First-principles data

| formula | symmetry | system | functional | ionization potential (semilocal DFT) [eV] | E<sub>vac</sub> − E<sub>CBM</sub> (semilocal DFT) [eV] |
|---|---|---|---|---|---|
| (112)-oriented Ca<sub>2</sub>BiSbO<sub>6</sub> surface | P2<sub>1</sub>/c | - | r2SCAN | 5.41 | 2.49 |
| CsLiO | Cmce | (100) surface | r2SCAN+rVV10 | 1.93 | -0.97 |